First-principles data

## Sn₂InCo₃ [P6/mmm], (11-20) facet
PBEsol results
E_vac − EF: 4.22 eV

## AlOs [Pm-3m], (211) facet
PBEsol results
E_vac − EF: 4.96 eV

## Fe₃Ge₂ [R-3m], (02-21) facet
r2SCAN results
E_vac − EF: 4.62 eV

## Sn₅Yb₃ [Cmcm], (112) facet
r2SCAN results
E_vac − EF: 3.95 eV

## In₄PdSr [Cmcm], (112) facet
r2SCAN results
E_vac − EF: 3.76 eV

## Ni₆Sc₁₂Si [Im-3], (111) facet
r2SCAN results
E_vac − EF: 3.54 eV

## InTh₃ [Pm-3m], (110) facet
r²SCAN+rVV10 results
E_vac − EF: 3.51 eV

## HgTm₂ [Pnma], (012) facet
r²SCAN+rVV10 results
E_vac − EF: 3.56 eV

## Ga₉Cu₂Y₃ [Immm], (031) facet
r2SCAN results
E_vac − EF: 3.73 eV

## CoHoGe₃ [Cmmm], (110) facet, no spin
r2SCAN results
E_vac − EF: 4.48 eV

## W₃Ti [Fm-3m], (210) facet
r2SCAN results
E_vac − EF: 4.14 eV

## Mo₂TaB₂ [P4/mbm], (211) facet
r2SCAN results
E_vac − EF: 4.27 eV

## Au₄MgSc₃ [R-3m], (12-38) facet
r²SCAN+rVV10 results
E_vac − EF: 3.59 eV

## NaZnSb2 [Pmmn], (101) surface
r²SCAN+rVV10 results
E_vac − EF: 3.81 eV

## Nb₁₀LiO₁₈ [P2₁/c], (100) facet
r2SCAN results
E_vac − EF: 4.42 eV

## YRh2 [Fd-3m], (210) surface
r2SCAN results
E_vac − EF: 3.71 eV

## BeFe₂ [I4/mcm], (310) facet
r2SCAN results
E_vac − EF: 4.31 eV

## W₇Ti [R-3m], (01-15) facet
r²SCAN+rVV10 results
E_vac − EF: 4.44 eV

## SnGd [Cmcm], (010) facet
r2SCAN results
E_vac − EF: 2.75 eV

## OsScB₂ [Pnma], (100) facet
r2SCAN results
E_vac − EF: 3.18 eV

## ZrW2 [Fd-3m], (100) surface
r2SCAN results
E_vac − EF: 3.94 eV

## HfTaN [P4/nmm], (110) surface
PBEsol results
E_vac − EF: 3.89 eV

## CuTbAsH [P4/nmm], (103) facet
r2SCAN results
E_vac − EF: 3.77 eV

## CuYAs₂ [P4/nmm], (103) facet
r2SCAN results
E_vac − EF: 4.08 eV